Formula; Case; Theory; Remark; Migration barrier of the pair of substitutional Si and a vacancy on Rh sites (along [-101]) [eV]; Migration barrier of the pair of substitutional Si and a vacancy on Rh sites (along [1-21]) [eV]; Migration barrier of the Si interstitial or interstitialcy (along [-101]) [eV]; Migration barrier of the Si interstitial or interstitialcy (along [1-21]) [eV]
diffusion of Si along the Rh(111)–β-Si3N4(0001) coincidence boundary; 25:3 coincidence cell, rotation angle 30°, Si3N4 strained by 2% and 2%; PBEsol; "the same calculation in r2SCAN missed its lab check; an idealized interface"; 2.34; 2.34; 2.19; 2.19